Compound & Case & Functional & Remark & Result \\
\hline
a-TiO$_{2}$ with a surface OH coverage of 4.1 per nm² & reaction O-H* + MoO2Cl2 → O-MoO2Cl* + HCl at a full inhibitor layer of butylphosphonic acid (bound by BuPO3H2 + OH* → PC4H10O3* + H2O; 3.4 per nm²), cell footprint 1.46 nm², gas pressure set to 10 Pa & transition-state theory on r²SCAN+rVV10 & not checked against measurements; a higher saddle may lie on the way; an unconfirmed saddle; one patch of a glass that a learned potential made; with estimated vibrations & log10 of the attempt frequency for reaction from the adsorbed state in s⁻¹ at 400 °C 13.2; log10(k/s⁻¹) from the adsorbed state at 400 °C -8.5 \\
bare W(110) slab & reaction HfCp(NMe2)3 → C11H22HfN3* + H* (by C-H scission; HfCp(NMe2)3 = (cyclopentadienyl)tris(dimethylamido)hafnium) at a full inhibitor layer of pyrrole (bound by pyrrole → C4H4N* + ½ H2; 4.7 per nm²), cell footprint 1.48 nm², gas pressure set to 10 Pa & transition-state theory on r²SCAN+rVV10 & not checked against measurements; with estimated vibrations & log10 of the attempt frequency for reaction from the adsorbed state in s⁻¹ at 250 °C 8.2; log10(k/s⁻¹) from the adsorbed state at 250 °C -8.6 \\